Simulation summary

ZrMo2N3 in Cmc21, (010) surface, 15.0 Å film / MACE-MPA-0 (machine-learned potential) / specific surface energy: 1.52 J m-2
WCTe in Cmc21, sheet, 2 layers / PBEsol / density of states within about 0.2 eV of the Fermi energy: 0.459 states/eV per atom